First-principles data

When trigonal Cs3Pu2Br9 (P-3m1) is calculated with r²SCAN+rVV10, the total magnetic moment per atom is 0.00 μB/atom.